First-principles data

Task: estimate the LDA result for O1 Zr2 (Pnnm).
Answer: density of states within about 0.2 eV of the Fermi energy 0.492 states/eV per atom